Task: estimate the DFT-HSE06 result for hexagonal Mo3Rh2Ni in #187.
Answer: computed band gap 0.00 eV